Within r2SCAN meta-GGA, Na8 Sr1 (I4/mmm) is found to have a DOS at the Fermi level of 0.561 per eV per atom.
La2 Pt1 Si2 (C2/m) was studied in r2SCAN meta-GGA, where its DOS at the Fermi level equals 0.592 per eV per atom.